Computed values

When MoCu5 in R32 is calculated with HSE (remark: doubtful), the energy of formation is 0.35 eV/atom.